## naquite (FeSi)
GGA-PBEsol results
mean linear thermal expansion at 300 K in the full quasi-harmonic approximation by PBEsol: 7.7 10⁻⁶/K
share of the positive part of the expansion at 300 K that modes with a negative Grüneisen parameter cancel, by PBEsol: 0.00 %
observed: linear thermal expansion coefficient 13 10⁻⁶/K (298 K)

## Sc₃P₂ in Pnma, No. 62
r2SCAN+rVV10 results
volume: 18.8 Å³ per atom

## (100) ZnCu₂SiSe₂S₂ surface in C2, No. 5
r²SCAN results
surface energy: 0.43 J/m²

## Rh₅Ru₄ in R3̄m, No. 166, spin-orbit: if heavy
r2SCAN with the coupling to phonons results
Sommerfeld coefficient γ in r2SCAN, with any correction for spin-orbit coupling: 31.84 mJ/(mol K²)

## α-Si₃N₄ in P31c, No. 159
r2SCAN+rVV10 results
bulk modulus: 241 GPa
observed: bulk modulus 248 GPa (α, polycrystal)

## CaSb2Te4 in R-3m
vdW-DF3-opt2 results
formation energy: -0.53 eV per atom

## elpasolite TbNaCs₂Cl₆
r2SCAN+rVV10 results
remark: 4f moments left out
magnetic moment: 0.00 μB per atom

## Ba2Rh3Sn in R-3m
r2SCAN+rVV10 results
formation energy: -0.44 eV per atom